Simulation summary

[r²SCAN ΔSCF] amorphous InGaZnO4 (cooled at 3 K/ps), O atom (neighbours Ga at 1.83 Å (which has 4 O), Zn at 1.89 Å (4 O), Ga at 2.00 Å (4 O), In at 2.65 Å (6 O); 2.06 Å from the defect) at an O vacancy (charge +2; the missing O was bonded to 2 Ga and 1 Zn; nearest metals Ga at 1.9 Å, Zn at 1.9 Å, Ga at 2.0 Å, Zn at 3.2 Å and Zn at 3.3 Å) (remark: not checked against measurements; a learned potential made the glass; without the cell's charged background, about 0.2 eV higher per unit of positive charge): O 1s chemical shift in binding energy, referenced to the average of all O sites in the defect-free film = 0.61 eV